When orthorhombic Ti2VGe2Si4 (C222) is calculated with HSE06, the heat of formation is -0.5 eV/atom.
We ran GGA-PBEsol on FePt2 (Immm) and found that its mean density of states in a window of roughly ±0.2 eV centred on E_F is 0.871 states/eV per atom, its average band velocity magnitude at E_F is 3.953 10⁵ m/s, its spin polarization near the Fermi level is -1.59 % and its largest single-site spin moment (m_max) is 3.006 μ_B.